DFT results

## Ca2Co3Au (No. 166), -1% biaxial strain in the (10-10) plane
PBEsol+DMFT results
maximum PM-phase persistent d-shell moment: 0.908 μB
largest instantaneous d-shell moment m_inst: 1.580 μB
quasiparticle mass enhancement: 3.154

## ZrMoIr6 (No. 123)
PBEsol+DMFT results
maximum PM-phase persistent d-shell moment: 0.071 μB
largest instantaneous d-shell moment m_inst: 1.753 μB
quasiparticle mass enhancement: 1.013